Task: estimate the rev-vdW-DF2 result for the reaction IrCl(CO)3* → Ir(CO)3* + Cl* on Ir(111) (remark: it probably has a faster way to split).
Answer: breaking Ir-Cl bond distance at the TS 2.79 Å, magnitude of the imaginary vibrational wavenumber at the saddle point, slab kept rigid 62 cm^-1, net QTAIM charge on the adsorbate in the transition state -0.47 e and zero-point energy correction to the forward activation energy -0.01 eV